formula; space group; system; theory; remark; result
amorphous multicomponent oxide with In, Ga and Zn cations in a mole ratio of 5:1:3; -; "O atom (bonded to 2 In and 1 Zn; 2.60 Å from the defect) at an O vacancy (charge +2; the missing O was bonded to 4 In; nearest metals In at 2.2 Å, In at 2.4 Å, In at 2.4 Å, In at 2.4 Å and Zn at 3.6 Å)"; LAK on r2SCAN geometries; "such values missed their lab check; a learned potential made the glass"; ¹⁷O NMR quadrupolar coupling parameter C_Q 4.70 MHz
Si_ad on Rh(111); -; -; r2SCAN+rVV10//rev-vdW-DF2; "the same calculation in rev-vdW-DF2 missed its lab check; the slab's lower magnetic state isn't used"; formation energy ΔE_f with respect to gaseous SiH4 and H2 -1.54 eV
hydroxylated (0001) surface of α-Al2O3 with a bridging OH density of 15.3 nm⁻²; -; reaction O-H* + B2H6 → O-B2H5* + H2 (first ligand exchange), surface supercell of 1.37 nm²; HSE06-D3(BJ)//r2SCAN+rVV10; "not checked against measurements; other bonds change too"; "E(separated products) − E(separated reactants) 1.06 eV; reaction energy to the adsorbed product state, referenced to the separated reactants, before desorption 0.92 eV; energy of desorption of the gaseous product 0.14 eV"
gas-phase reaction Ti(NMe2)4(NMe3) → Ti(NMe2)4 + NMe3; -; -; r2SCAN-D4//PBE0-D3(BJ); "not checked against measurements; a ligand is only loosely held"; bond dissociation enthalpy (BDE) at 298 K 16.0 kJ/mol
4H-carborundum; -; O_C-O_C complex, global-minimum configuration found for each charge state; HSE; not checked against measurements; "hydrostatic strain-induced shift in formation energy for charge state q = -1 at ΔV/V = -1.5%, with E_F at the valence band maximum 57 meV; hydrostatic strain-induced shift in formation energy for charge state q = -1 at ΔV/V = +1.5%, with E_F at the valence band maximum -64 meV; change in defect formation energy at -2% biaxial strain in the (001) plane for charge state -1, with the Fermi level at the VBM -52 meV"
wurtzite AlN with Ca on 12.5% of the cation sites and Ti on 12.5% of the cation sites; -; stress-free, one quasi-random Al36Ca6Ti6N48 cell, lowest unconstrained path found for polarization reversal in 48 formula units; DFT-LDA; not checked against measurements; ferroelectric switching barrier 58.3 meV per formula unit
(0001) face of ruthenium with 25% of its hcp hollows filled by oxygen in a 2×2 superstructure; -; Xe atom (bonded to Ru of the surface) of reacted XeF2 (split into Xe (on Ru) and 2 × F (on Ru)), areal coverage of 0.99 per square nanometer; RPBE ΔSCF on r2SCAN+rVV10 geometries; "its lab check passed, but had no case like this; other products may be lower"; Xe 3d5/2 core-electron binding energy (CEBE) from E_F on a scale anchored to one measured line 670.00 eV
baddeleyite (zirconium(IV) oxide); -; V_Zr center, charge -3, spin 1/2, about C1 symmetry, nucleus: O with 4 Zr at 2.18 to 2.30 Å and 1 O at 2.20 Å, 2.2 Å from the atom with the most spin; DD-PBE0 on HSE06 geometries; this charge is never the stable one; "isotropic part of the ¹⁷O hyperfine tensor -55.4 MHz; anisotropic ¹⁷O hyperfine coupling constant b (A∥ = a + 2b) -34.7 MHz; ¹⁷O quadrupolar coupling constant C_Q -3.09 MHz; net unpaired spin inside the atomic Voronoi polyhedron 0.208 electrons"
clean TiN(100); -; "Ru atom (in C8H10O2Ru; bonded to 6 C, and to Ti of the surface) of the adsorbed product of the step Ru(dmbd)(CO)3 → Ru(dmbd)(CO)2* + CO* (dmbd = 2,3-dimethylbutadiene), areal coverage of 0.86 per square nanometer"; r2SCAN on r2SCAN+rVV10 geometries; the product may have lower forms; "ground-state q_Bader(Ru) 0.41 e; final-state Bader charge of Ru, including the core-hole charge 0.08 e; increase in the adsorbate's Bader electron population with the core hole (an overestimate of the charge transfer) 0.69"
self-supporting (100)-cut sheet of tetragonal anatase (I41/amd) TiO2 made up of 8 layers of cations; -; double-sided adsorption, 2 NH3 per side per (2×1) cell of 72 Å²; PBEsol on r2SCAN+rVV10 geometries; "not checked against measurements; these methods wrongly put other TiO2 phases below rutile"; "energy relative to bulk rutile (P42/mnm) and isolated NH3 at 0 K 40.5 meV per cation; energy of the bulk counterpart above bulk rutile (P42/mnm) -63.4 meV per cation"
amorphous multicomponent oxide with In, Ga and Zn cations in a mole ratio of 2:1:1; -; O atom (bonded to 2 In, 1 Ga and 1 Zn at 1.87 to 2.54 Å), undefected host, quenched structure no. 3; LAK on r2SCAN geometries; "such values missed their lab check; a learned potential made the glass"; ¹⁷O NMR quadrupolar coupling parameter C_Q 3.21 MHz
hydroxylated bixbyite In2O3(111), with 3.4 bridging OH per nm²; -; reaction OH* + MeSO3H → O3SMe* + H2O (surface group's replacement), 1.78 nm² cell; RPBE//r2SCAN+rVV10; "not checked against measurements; the product isn't quite the equation's"; "E(separated products) − E(separated reactants) -0.56 eV; reaction energy to the adsorbed product state, referenced to the separated reactants, before desorption -0.99 eV; energy of desorption of the gaseous product 0.43 eV"
(101) surface of α-cristobalite SiO2 with a single-silanol density of 4.9 nm⁻²; -; ordered monolayer of the silanetriol C12H25F3O3Si (O-H* + R-Si(OH)3 → O-Si(OH)2R* + H2O, R = 12,12,12-trifluorododecyl), areal density 2.45 nm⁻², 1-molecule supercell; rev-vdW-DF2; "this kind of calculation missed its lab check; such changes were mostly too negative; the silanes aren't cross-linked"; ΔΦ (vacuum level shift, no band bending) 0.36 eV
B(NMe2)3 adsorbed on bare Cu(111); -; non-dissociative adsorption, θ = 1.14 nm⁻²; r2SCAN+rVV10; -; "minimum H-Cu distance between adsorbate H and surface Cu 2.26 Å; largest Δd(C-H) on adsorption 0.016 Å"
oxidation of the Si-Si bond in the SiGe cluster model SiH(GeH3)2-SiH3 by aqueous H2O2; -; concerted oxidation with 3 additional explicit waters, etchant concentration 1 mol L⁻¹; PBE0-D3(BJ)/SMD//B3LYP-D4; this method missed its lab check; "Gibbs free energy barrier at 25 °C (largest rise from the reactants or any preceding minimum) 119.8 kJ/mol; per-bond log10 TST rate (rate in s⁻¹) for 1 M etchant at T = 25 °C -8.2"
Cl-covered Si(001)-2×1; -; "reaction SiH4(g) + Cl* → SiH3* + HCl(g) (exchange with a surface group; the two bonds swap partners) at a surface Si atom, surface supercell of 2.36 nm²"; r2SCAN+rVV10; not checked against measurements; adsorption energy before reaction (negative if bound) -0.10 eV
amorphous In-Ga-Zn oxide (In:Ga:Zn = 10:1:1); -; "O atom (bonded to 4 In; 3.12 Å from the defect) at an O vacancy (charge +2; the missing O was bonded to 3 In and 1 Zn; nearest metals In at 2.5 Å, In at 2.5 Å, In at 2.6 Å, Zn at 2.7 Å and In at 3.3 Å)"; r²SCAN; "such values missed their lab check; a learned potential made the glass"; "¹⁷O NMR quadrupolar coupling parameter C_Q -2.07 MHz; EFG tensor asymmetry 0.78"
aluminium; #225; cleavage along a (111) plane doped with Si at Al sites, Si coverage 3.63 atoms nm⁻² or 1 per 4 primitive 1×1 cells, no net cell charge, cleavage through a 2.30 Å interlayer gap; PBEsol on rescaled r2SCAN geometries; not checked against measurements; "change in unrelaxed cleavage energy per Si atom with respect to the pristine crystal -0.05 eV; peak cohesive stress in unrelaxed cleavage, approximated by the stress at r2SCAN's peak-stress opening 12.1 GPa; relative change in maximum cleavage stress with respect to the pristine crystal, estimated at the separation where the r²SCAN traction peaks -0.1 %"
SiH3⁻ loss from Si2H5⁻ to form SiH2 in the gas phase; -; -; ωB97M-V//ωB97X-D3(BJ); not checked against measurements; energy of dissociation at 0 K 2.74 eV
unimolecular gas-phase decomposition of the rearranged FeH2(CO) monocation to FeH(CO) + H⁺; -; -; ωB97M-V//ωB97X-D3(BJ); not checked against measurements; energy of dissociation at 0 K 8.95 eV
O-site N dopant in amorphous InGaZnO (In/Ga/Zn = 5/1/6); -; O site originally coordinated by four In atoms at 1.99, 2.19, 2.20 and 2.24 Å; HSE; "a learned potential made the glass; not checked against measurements, and a related check on crystals missed; a single hole may be bound too weakly; one site in one model"; "transition level ε(0/+1) measured down from the CBM 0.55 eV; transition level ε(−1/0) measured down from the CBM 1.43 eV; transition level ε(0/+1) measured from the VBM 1.53 eV; transition level ε(−1/0) measured from the VBM 0.65 eV"
an isolated pair of neutral Ne and Cs atoms; -; lowest electronic state found, head-on collision, by centre-of-mass energy; scalar-relativistic CCSD(T); not checked against measurements; distance of closest approach at 1000 eV 0.511 Å
gas-phase reaction TaCl4(NiPr2) → TaCl4 + NiPr2; -; -; a collision-limit estimate on ωB97M-V//PBE0-D3(BJ); not checked against measurements; "upper-limit estimate of log10(k_∞ / s⁻¹) at T = 200 °C -12.6; upper-limit estimate of log10(k_∞ / s⁻¹) at T = 300 °C -6.9; upper-limit estimate of log10(k_∞ / s⁻¹) at T = 400 °C -2.9"
amorphous HfO2 with 6.7 OH per nm²; -; "(cyclopentadienyl)tris(dimethylamido)hafnium adsorbed on a full inhibitor layer of butylphosphonic acid (bound by BuPO3H2 + OH* → PC4H10O3* + H2O; 3.3 per nm²), 1.19 nm² cell"; HSE06-D3(BJ)//r2SCAN+rVV10; "not checked against measurements; one patch of a glass that a learned potential made"; molecular ΔE_ads (negative for binding) -0.90 eV
amorphous Ga2O3; -; "O atom (bonded to 3 Ga; 3.72 Å from the defect) at interstitial H (charge +1; as a hydroxyl; nearest metals Ga at 2.5 Å, Ga at 2.7 Å, Ga at 2.8 Å, Ga at 2.8 Å and Ga at 2.8 Å)"; r²SCAN; "not checked against measurements; a learned potential made the glass; without the cell's charged background, about 0.2 eV higher per unit of positive charge; with the core hole its sign may differ"; "initial-state O 1s core-level shift (CLS) from the mean O binding energy in the defect-free film -0.61 eV; initial-state ΔBE(O 1s) vs. the same atom without the defect 0.04 eV"
polar orthorhombic (Pca21) ZrO2 with La on 6.25% of the cation sites, Ga on 6.25% of the cation sites and compensating vacancies on 3.12% of the O sites; -; stress-free, one quasi-random Zr28La2Ga2O62 cell, single domain, axis 1 the long one and 3 along the polarization as counted from fluorite; r²SCAN; "not checked against measurements; the polar phase is strongly distorted"; "elastic constant C11 263 GPa; elastic constant C22 352 GPa; elastic constant C33 356 GPa; elastic constant C23 128 GPa; elastic constant C13 88 GPa; elastic constant C12 114 GPa"
Ge; Fd-3m; coherent twin boundary on (111), under 3% compressive strain along the plane's normal, counting the work against that constant stress, repeated every 35 Å; HSE06 on r2SCAN geometries; not checked against measurements; theoretical reference band gap, defect-free bulk 0.343 eV
Ge_Al in Al3Sc(111) (Al/Sc-terminated, site depth 2.5 Å); -; -; BEEF-vdW on rescaled rev-vdW-DF2 geometries; the same calculation in rev-vdW-DF2 missed its lab check on pure metals; "substitutional energy of Ge at the Al site (μ_Ge and μ_Al from the pure solids) -0.04 eV; segregation energy E_seg with respect to the same type of site at a depth of 4.9 Å (negative if this site is favoured) -0.16 eV"
rutile GeO2; P42/mnm; Ta on Ge's site, charge +1, atom: Ge with 6 O at 1.85 to 1.91 Å, 2.9 Å from the defect; r²SCAN; -; "Ge Bader charge q (ground state) 2.59 e; change in Ge Bader charge relative to the perfect crystal 0.01 e"
hydroxylated MgO(111), with 13.1 bridging OH per nm²; -; "band of the Mo-O stretch of O bonded to three Mg and Mo (mixed with the skeletal bend at Mg bonded to six O; one mode per cell) at the reacting site after the step O-H* + MoO2Cl2 → O-MoO2Cl* + HCl, 0.9 nm² cell"; rev-vdW-DF2; "such values missed their lab check in r2SCAN+rVV10; the product may have lower forms"; harmonic wavenumber 743 cm^-1
aqueous conversion of [Zn(C3H5O3)(H2O)5]⁺ (octahedral, singlet, ligand bound by 1 carboxyl O, protonated at alcohol O) to [Zn(C3H5O3)(H2O)4]⁺ (octahedral, singlet, ligand bound by 1 alcohol OH and 1 carboxyl O, protonated at coordinated alcohol O); -; "balanced by liquid water; ligand, in any protonation state: L-lactate"; LC-ωPBE-D3(BJ)/SMD//B3LYP-D4 with no outer waters; not checked against measurements; standard ΔG at 25 °C -12.4 kJ/mol
isolated neutral Ni–Kr diatomic system; -; lowest state found, impact parameter b = 0, vs. E_cm; scalar-relativistic CCSD(T); "not checked against measurements; less sure, as one determinant describes the pair poorly"; distance of closest approach at 1 eV 2.055 Å